Calculated properties

Task: estimate the r2SCAN result for a (1 1 0)-oriented cubic Cu-Zn compound CuZn surface [Pm-3m, #221] (bulk cleaved between atomic layers separated by 2.06 Å, 16.5 Å slab with Cu and Zn in each outermost layer, after relaxation in the 1×1 in-plane cell).
Answer: work function 4.81 eV

Task: estimate the HSE06 result for a pair made of La on the Al site and Ga on the Al site in α-Al2O3 [R-3c, #167] (charge +2, spin 1, about C1 symmetry, nucleus: Ga with 5 O at 1.82 to 2.13 Å, part of the defect, 2.37 Å from the atom with the most spin) (remark: the isotropic part lacks core polarization).
Answer: principal ⁶⁹Ga hyperfine value (smallest in size) -24.5 MHz, principal ⁶⁹Ga hyperfine value (middle in size) -25.6 MHz and principal ⁶⁹Ga hyperfine value (largest in size) -27.9 MHz

Task: estimate the r2SCAN+rVV10 on rescaled rev-vdW-DF2 geometries result for Ni in place of one N atom 0.8 Å below the N-terminated ε-TaN(10-11) surface (Ni relaxes off the site) (remark: the same calculation in rev-vdW-DF2 missed its lab check on pure metals).
Answer: substitution energy (Ni taken from ferromagnetic solid Ni, N returned to gaseous NH3 minus 3/2 H2) 2.02 eV and segregation energy (from the like site 4.8 Å deep, negative if this site is favored) -3.91 eV

Task: estimate the RPBE//r2SCAN+rVV10 result for the reaction Ga(CH3)3(g) + H* → Ga(CH3)2* + CH4(g) (exchange with a surface group; the molecule's C atom bonds to the surface group's H atom, and the rest of the molecule stays on the surface) at a surface P atom on H-covered GaP(001), 2×2 reconstructed (one H per dimer, 1.18 nm² cell) (remark: not checked against measurements).
Answer: activation barrier (from the adsorbed state) 0.74 eV, transition-state energy (relative to the separated reactants) 0.86 eV and overall barrier (largest rise from any state to a later one, desorption included) 0.86 eV

Q: What does rev-vdW-DF2 give for the band of the O-H stretch of hydrogen-bonded OH bonded to Si (the 3rd highest in wavenumber of 3 such; one mode per cell) at the reacting site after the step O-SiMe3* + Sn(NMe2)4 → O-Sn(NMe2)3* + SiMe3(NMe2) (earlier: SiMe3(NMe2) binds at O-H and loses NMe2 as HNMe2) on Q³ α-cristobalite SiO2(101) surface (4.9 SiOH nm⁻²) (1.6 nm² supercell) (remark: not checked against measurements; the product may have lower forms)?
A: The infrared intensity (per cell, field normal to the surface) is 720 km/mol.

Task: estimate the ωB97M-V/SMD//B3LYP-D4 with no outer waters result for aqueous-phase [Cr(C6H5O2)(H2O)4]2+ (octahedral, quartet, ligand bound by 1 phenolic O and 1 phenolic OH, protonated at coordinated phenolic O; ligand, in any protonation state: catecholate).
Answer: Wiberg bond order from Cr to the ligand's phenolic O 0.62, Wiberg bond order from Cr to the ligand's phenolic OH 0.32, lowest Wiberg bond order from Cr to water 0.28 and highest Wiberg bond order from Cr to water 0.35

Task: estimate the LAK on r2SCAN geometries result for an In atom (bonded to 4 O and 1 H; to 5 O without the defect; 2.08 Å from the defect) at an O vacancy holding two H (charge +2; as one H on metal and a hydroxyl; the missing O was bonded to 3 In and 1 Zn; nearest metals In at 2.1 Å, In at 2.1 Å, In at 2.6 Å, Zn at 2.9 Å and In at 3.2 Å) in amorphous In-Zn oxide (In:Zn = 2:1) (remark: such values missed their lab check, which had only other elements; a learned potential made the glass).
Answer: quadrupole coupling C_Q of ¹¹⁵In -159 MHz

Task: estimate the rev-vdW-DF2 result for NO* → N* + O* on Al/Ru-terminated RuAl(110).
Answer: N-O distance in the transition state (breaking bond) 1.65 Å, magnitude of the transition state's imaginary frequency (rigid slab) 396 cm-1, net Bader charge on the adsorbate in the transition state -1.48 e and zero-point correction to the forward barrier -0.07 eV